Computed values

* matlockite-type BiOBr: r2SCAN+rVV10 m$_{e}$* (∥ ab) 0.27 m_0, electron m* (∥ c) 1.4 m_0
* rhombohedral Cs$_{2}$NaAlH$_{6}$ (R$\bar{3}$m): DFT (r2SCAN) m$_{e}$* (∥ ab) 0.41 m_0, electron m* (∥ c) 0.43 m_0
* monoclinic LaSb$_{3}$S$_{6}$ (P2$_{1}$/m): r2SCAN+rVV10 electron effective mass along [010] 0.25 m_0, m$_{e}$* at 5° from the ab-plane normal 0.67 m_0, electron effective mass in a direction tilted 5 degrees from the a axis 3.9 m_0
* tetragonal Fr$_{2}$NpO$_{4}$ (I4/mmm): DFT (r2SCAN) m$_{e}$* (∥ ab) 1.6 m_0
* orthorhombic Ca$_{5}$Al$_{2}$Ge$_{2}$N$_{8}$ (Pbcn): DFT (r2SCAN) electron mass parallel to the a-axis 0.38 m_0, electron m* (∥ c) 0.38 m_0, electron effective mass along [010] 0.39 m_0
* monoclinic SnRuTe (P2$_{1}$/c): DFT (r2SCAN) effective electron mass at 6° to the [10$\bar{1}$] direction 0.63 m_0, effective electron mass at 2° to the [101] direction 0.65 m_0, electron effective mass along [010] 1.8 m_0
* SrLaAlO4 (I4mm): DFT (r2SCAN) m$_{e}$* (∥ ab) 0.61 m_0, electron m* (∥ c) 1.0 m_0
* As2SeS2 (R-3m): r2SCAN+rVV10 m$_{e}$* (∥ ab) 0.16 m_0, electron m* (∥ c) 2.0 m_0